Computed values

* monoclinic LaY2Co4Ga2 [C2/m], +0.75% uniaxial strain along [001]: GAM density of states within about 0.2 eV of the Fermi level 1.050 states/eV per atom, spin polarisation near the Fermi level -37.72 %, largest spin moment on one atom 1.373 μB